Task: estimate the r2SCAN, from the optical spectrum result for TmTaC2 (space group R-3m).
Answer: Drude plasma energy ħω_p 3.46 eV

Task: estimate the r2SCAN, from the optical spectrum result for Mn6AlSi (space group C2/m) (wavelength: 633, thickness: 10).
Answer: Drude plasma energy ħω_p 2.14 eV

Q: What does r2SCAN+rVV10, from the optical spectrum give for Ta13W3 (space group Amm2)?
A: The Drude plasma energy ħω_p is 7.43 eV.

Task: estimate the r2SCAN, from the optical spectrum result for HfCu (space group Cmcm).
Answer: Drude plasma energy ħω_p 3.88 eV

Task: estimate the r2SCAN, from the optical spectrum result for Sc4GeSe3 (space group Pm-3m).
Answer: Drude plasma energy ħω_p 4.22 eV

Task: estimate the r2SCAN, from the optical spectrum result for TaAu3 (space group P4/nmm).
Answer: Drude plasma energy ħω_p 5.86 eV

Task: estimate the r2SCAN+rVV10, from the optical spectrum result for Ho4GaSe3 (space group I4/mmm).
Answer: Drude plasma energy ħω_p 3.38 eV

Task: estimate the r2SCAN, from the optical spectrum result for Sr3Pd2Au3 (space group Cmcm).
Answer: Drude plasma energy ħω_p 3.07 eV